hydroxylated monoclinic HfO2 (001) surface with a bridging-OH density of 7.6 nm⁻², recoil ejection of Hf from the surface, 12.63 eV primary knock-on atom Hf, 1.70 Å deeper than the outermost atom, 6 Hf–O bonds to the slab, directed along the normal toward vacuum, 1.06 nm² cell, 0 K, one simulation by r²SCAN molecular dynamics (remark: may be off, as the trajectory didn't conserve energy well) => increase in potential energy at t = 199.25 fs 9.03 eV, increase in potential energy at t = 249.91 fs 9.23 eV, increase in potential energy at t = 318.91 fs 10.05 eV, increase in potential energy at t = 383.41 fs 9.80 eV, increase in potential energy at t = 449.41 fs 10.31 eV, increase in potential energy at t = 528.91 fs 10.26 eV